transition-state theory on ωB97M(2)//PBE0-D3(BJ) predicts that the gas-phase reaction SiH3(NSi2H6) + NH3 → SiH2(NH2)(NSi2H6) + H2 (NSi2H6: disilylamido) (remark: not checked against measurements; the barrier from the reactants' complex may be much higher) has a lg(k′/s⁻¹) at 200 °C and 100 Pa coreactant partial pressure, pseudo-first-order of -14.4, a lg(k′/s⁻¹) at 300 °C and 100 Pa coreactant partial pressure, pseudo-first-order of -11.5 and a lg(k′/s⁻¹) at 400 °C and 100 Pa coreactant partial pressure, pseudo-first-order of -9.4.
transition-state theory on ωB97M-V//PBE0-D3(BJ) gives the gas-phase reaction Ni(EtCp)2 + NH3 → Ni(EtCp)(NH2) + EtCpH (remark: not checked against measurements; the barrier from the reactants' complex may be much higher) a lg(k′/s⁻¹) at 200 °C and 100 Pa coreactant partial pressure, pseudo-first-order of -12.1, a lg(k′/s⁻¹) at 300 °C and 100 Pa coreactant partial pressure, pseudo-first-order of -9.6 and a lg(k′/s⁻¹) at 400 °C and 100 Pa coreactant partial pressure, pseudo-first-order of -7.8.